zinc-blende GaP (F-43m), interstitial Ga, net spin 1 μB at charge 0 and 0 μB at charge -1
functional: DD-r2SCAN
remark: one charge is never the lowest (negative U); such values missed their lab check
vertical PL energy, conduction band electron captured by the defect at q = 0: 0.35 eV
vertical photoionization energy for electron emission from charge state -1: 0.90 eV
vertical emission energy for radiative hole capture at charge state -1: 1.45 eV
vertical valence-band-to-defect transition energy, initial charge 0: 2.00 eV